{"formula": "orthorhombic LuCr₄Si₂", "sg": "Pnnm, #58", "xc": "r²SCAN", "heat of formation [eV atom⁻¹]": -0.32}
{"formula": "HfTi2Cr3Ge3", "sg": "Amm2", "case": "bands: pbesol", "xc": "PBEsol+Gutzwiller", "ratio of the Gutzwiller effective mass to the band mass": 1.16, "Sommerfeld constant per mole of formula units from the Gutzwiller method [mJ/(mol K²)]": 53.7, "r.m.s. on-site magnetic moment per Cartesian component at the largest-moment site (Gutzwiller method) [μ_B]": 1.91}
{"formula": "FeIn2SiSe6", "sg": "P21", "xc": "r2SCAN+rVV10", "maximum atomic magnetic moment μ_max [μ_B]": 3.31, "spontaneous magnetization [T]": 0.00, "energy advantage of parallel spin alignment over the best alternative arrangement [meV per magnetic atom]": -5}
{"formula": "monoclinic Cs₈CrO₅(N₃)₃F", "sg": "C2, #5", "xc": "r²SCAN", "heat of formation [eV atom⁻¹]": -1.10}
{"formula": "triclinic CrTiF₈", "sg": "P-1, #2", "xc": "r2SCAN+U+rVV10", "spontaneous magnetization [T]": 0.00, "energy advantage of parallel spin alignment over the best alternative arrangement [meV per magnetic atom]": -3}
{"formula": "monoclinic Cs₃FeI₃Br₂F", "sg": "Pc, #7", "xc": "r2SCAN+U", "calculated band gap E_g [eV]": 1.38}
{"formula": "monoclinic Ta₃SiBi₂", "sg": "C2, #5", "xc": "r2SCAN+rVV10", "volume per atom [A^3/atom]": 23.2}
{"formula": "BiRh3S6", "sg": "R-3m", "xc": "r2SCAN+rVV10", "magnetization M [Bohr magnetons per atom]": 0.00}